With r²SCAN+SOC, we obtain for a Si_Ga center (site 2 of 3) in In3Ga3PAs5 (#8) (1 out of 9) (remark: doubtful: it includes the strain energy of another functional's geometry) a ΔE_sub of 1.32 eV.

With HSE06, we obtain for a Ru_Mn center in Heusler MnCo2Si (1 out of 8) (remark: doubtful: it includes the strain energy of another functional's geometry) a ΔE_sub of -0.23 eV.